First-principles data

[HSE06+D3(BJ)] CdGeO6Te [P-31m]: computed band gap = 0.00 eV
[DFT (r2SCAN)] CaInSn4 [Immm]: reflectance at 589 nm = 72.88 %, refractive index at 589 nm = 2.317, extinction coefficient at 589 nm = 4.813, refractive index at 193 nm = 0.491, extinction coefficient at 193 nm = 2.083
[DFT (PBEsol)] CsKMoOF5 [Imm2]: volume = 19.3 Å³ per atom
[PBEsol+D3(BJ)] LuI3 (lutetium triiodide) [P63/m], [0001]–[11-20] shear strain: +5.4%: hole mass (harmonic mean over directions) = 0.459 m_e
[r2SCANh] PbHg2SeTe2 [Cm]: computed band gap = 1.20 eV
[DFT (r2SCAN)] HfSc2Pt2Ag3 intermetallic [Amm2], 10 GPa: computed band gap = 0.00 eV
[DFT (r2SCAN)] cadmium mercury telluride (Cd5Hg2Te7) [R3m], ε_biax = +3% in the (0001) plane: volume = 36.6 Å³ per atom
[DFT (PBEsol)] lanthanum yttrium bismuth oxide (LaYBiO2) [P4/mmm]: volume = 21.2 Å³ per atom
[PBEsol+SOC] HHoS [P-6m2]: computed band gap = 0.00 eV
[DFT (r2SCAN)] magnesium arsenide (MgAs2) [Cmce], at the lattice parameters of MgP2: shear modulus (Hill average) = 51.22 GPa, Young's modulus (Hill average) = 132.5 GPa, Poisson's ratio (Hill average) = 0.294, longitudinal speed of sound in a polycrystal = 5.826 km/s, transverse speed of sound in a polycrystal = 3.149 km/s
[EAM (force field)] Pd20AgAu3 intermetallic [I4/mmm], uniaxial strain ε = +0.8% along [110]: volume = 15.1 Å³ per atom
[r2SCAN+D3(BJ)] IF5 (iodine(V) fluoride) [Cmc21]: computed band gap = 5.28 eV
[DFT (r2SCAN)] beryllium manganese telluride (BeMnTe2) [I-42d]: lattice constant a = 6.058 Å, lattice constant c = 11.65 Å, density = 4.959 g/cm³, mean distance to the nearest neighbour = 2.532 Å
[DFT (PBEsol)] yttrium aluminum carbide (YAlC) [Cmcm]: volume = 16.0 Å³ per atom
[GAM] MgCl2 (anhydrous magnesium chloride) [Fm-3m] (remark: doubtful: the cell is unstable against strain in DFT): elastic constant C11 = 132.4 GPa, elastic constant C12 = 4.47 GPa, elastic constant C44 = -19.06 GPa
[vdW-DF-C09] copper mercury indium sulfide (CuHg2InS4) [Cm], ε_biax = -3.6% in the (100) plane: energy relative to the unstrained cell = 17.51 meV/atom, mean in-plane stress, positive in tension = -3.523 GPa
[DFT (r2SCAN)] Hf6PtAl2 [P-62m], -0.8% uniaxial strain along [1-100]: reflectance at 589 nm = 48.93 %, refractive index at 589 nm = 3.782, extinction coefficient at 589 nm = 2.599, refractive index at 193 nm = 1.608, extinction coefficient at 193 nm = 1.956
[HSE06+D3] Al2Se4Te [C2/m]: volume = 27.1 Å³ per atom
[hybrid DFT (HSE06)] CNS2Y4 [P2/m], ε_biax = +0.8% in the (001) plane: density of states within about 0.2 eV of the Fermi level = 0.192 states/eV per atom, energy relative to the unstrained cell = 1.769 meV/atom, mean in-plane stress, positive in tension = 1.986 GPa
[B3LYP] In7GaP2As6 [Pmm2], +2% biaxial strain in the (001) plane, other dimensions held: computed band gap = 0.52 eV
[hybrid DFT (HSE06)] Au2In intermetallic [P63/mmc] (remark: doubtful: it includes the strain energy of another functional's geometry): formation energy = -0.13 eV per atom
[hybrid DFT (HSE06)] Zr6AlSnC2 [Fm-3m]: computed band gap = 0.00 eV
[DFT (PBEsol)] Cl4Cs2I2Sn [I4/mmm]: bulk modulus = 11 GPa
[DFT (PBEsol)] aluminum indium nitride (Al9In3N2) [P-3m1]: volume = 17.3 Å³ per atom